Calculated properties

Crystal, Case, Functional, Remark, Common logarithm of the zero-point-corrected back-reaction rate in s⁻¹ at 125 °C, Common logarithm of the zero-point-corrected back-reaction rate in s⁻¹ at 400 °C
Ge dangling-bond centre with two Ge and one Si neighbours near the interface of SiO2 and relaxed Si0.25Ge0.75(001), "0.5 Å into the Si0.25Ge0.75 from interface 2, total charge 0, reaction: Ge• + HCl → Ge-Cl + H", r²SCAN+rVV10 + transition-state theory with a kT/h prefactor, "one path at one site in one model; the released atom ends up bonded, not free; more than one step, with one saddle converged; not checked against measurements", 1.7, 6.5